DFT results

Task: estimate the SCAN result for Ta₂MoWC₃ (R3m) (remark: doubtful: it includes the strain energy of another functional's geometry).
Answer: formation energy -0.18 eV per atom

Task: estimate the r2SCAN meta-GGA result for WTiNb₂C₄ (Pmm2).
Answer: formation energy -0.23 eV per atom

Task: estimate the SevenNet-l3i5 (machine-learned potential) result for YScRhNi (F4̄3m).
Answer: formation energy -0.66 eV per atom

Q: What does r2SCAN+D3(BJ)-ATM give for Ca₂BiTaO₆ (R3̄)?
A: The formation energy is -2.78 eV per atom.

Q: What does HSE06 hybrid DFT give for Na₂SnCl₆ (P3̄1m)?
A: The formation energy is -1.40 eV per atom.

Task: estimate the r2SCAN meta-GGA result for RuNi5Sn2 (I4/mmm).
Answer: formation energy -0.03 eV per atom

Task: estimate the r2SCAN meta-GGA result for Y₂Pd₂Ge (Immm).
Answer: formation energy -0.93 eV per atom

Task: estimate the DFT (PBEsol) result for Ca₂GeAl (Cmcm).
Answer: formation energy -0.47 eV per atom

Q: What does r2SCAN meta-GGA give for Rb₄OBrI (I4mm)?
A: The formation energy is -1.60 eV per atom.

Q: What does mBEEF give for KIrSe₂ (R3m)?
A: The formation energy is -0.63 eV per atom.

Task: estimate the MACE-MPA-0 (machine-learned potential) result for Mg2TiCd (P4/mmm) (remark: not the ground state).
Answer: formation energy 0.04 eV per atom

Task: estimate the vdW-DF-cx result for AuGaSnS₄ (I4̄) (remark: doubtful: it includes the strain energy of another functional's geometry).
Answer: formation energy -0.42 eV per atom

Task: estimate the HSE06 hybrid DFT result for Ti₃SnC (Pm3̄m) (remark: doubtful: it includes the strain energy of another functional's geometry).
Answer: formation energy -0.64 eV per atom

Q: What does OFR2 give for Ag₂Au₂SnSb (P4mm)?
A: The formation energy is -0.05 eV per atom.

Task: estimate the LDA+SOC result for CdAl₂S₄ (I4/m) (remark: doubtful: it includes the strain energy of another functional's geometry).
Answer: formation energy -0.95 eV per atom

Q: What does HSE06 hybrid DFT give for NbTaC (P2₁/m)?
A: The formation energy is -0.73 eV per atom.

Q: What does HSE06 hybrid DFT give for HfNbSi₄C₆ (Cm)?
A: The formation energy is 0.00 eV per atom.

Q: What does HSE06 hybrid DFT give for Y₂Zr₃Zn₂ (R3m)?
A: The formation energy is -0.17 eV per atom.

Task: estimate the revTPSS result for ZrPtPdZn (I4̄m2) (remark: doubtful: it includes the strain energy of another functional's geometry).
Answer: formation energy -0.79 eV per atom

Task: estimate the optB88-vdW result for ordered PtS₀.₅Se₁.₂₅Te₀.₂₅ (P3m1) (remark: doubtful: it includes the strain energy of another functional's geometry).
Answer: formation energy -0.35 eV per atom

Q: What does HSE06 hybrid DFT give for V₂MoO₈ (Cm) (remark: doubtful: it relaxed to a cell whose proportions differ from the given one's by over 8%)?
A: The formation energy is -2.17 eV per atom.

Q: What does BLYP give for MgPtZn (Amm2)?
A: The formation energy is -0.69 eV per atom.

Q: What does PET-MAD-S 1.6 (machine-learned potential) give for ScAg₂Ga₂ (I4/mmm)?
A: The formation energy is -0.28 eV per atom.

Task: estimate the BEEF-vdW result for SnSeTe (C2/m) (remark: doubtful: it relaxed to a cell whose proportions differ from the given one's by over 8%).
Answer: formation energy -0.19 eV per atom

Task: estimate the DFT (PBEsol) result for Sr₂Zn₃Al₅ (P4̄m2).
Answer: formation energy -0.25 eV per atom

Q: What does DFT (PBEsol) give for Hf₃WO₈ (Immm)?
A: The formation energy is -2.99 eV per atom.

Task: estimate the optB88-vdW result for MgPbSe₂ (P3̄m1).
Answer: formation energy -0.97 eV per atom

Task: estimate the DFT-LDA result for BiInSb₂Te₆ (R3m).
Answer: formation energy -0.18 eV per atom

Task: estimate the revTPSS result for GaAl₂N₂As (I4̄m2) (remark: doubtful: it includes the strain energy of another functional's geometry).
Answer: formation energy -0.51 eV per atom

Task: estimate the HSE06 hybrid DFT result for CaY₂GeO₆ (R3̄).
Answer: formation energy -2.94 eV per atom

Q: What does r2SCAN meta-GGA give for ordered In₁.₅Al₀.₅P (Ibam)?
A: The formation energy is -0.09 eV per atom.

Task: estimate the HSE06 hybrid DFT result for Mg₄NiTl (I422).
Answer: formation energy -0.04 eV per atom